{"formula": "Ga4AlPAs4", "sg": "P1", "case": "neutral As vacancy (site 3 of 4), 30-atom cell", "xc": "GGA-PBE", "remark": "doubtful", "total spin moment m_s of the cell [Bohr magnetons]": 0.108, "largest atomic spin magnetic moment [Bohr magnetons]": 0.017}
{"formula": "CaZrO3", "sg": "P3m1", "case": "Lu_{Zr} center, under +2% of biaxial strain in the (0001) plane (on the ordered crystal's own axes), 1 in 6", "xc": "DFT-LDA", "total spin moment m_s of the cell [Bohr magnetons]": 0.997, "largest atomic spin magnetic moment [Bohr magnetons]": 0.094}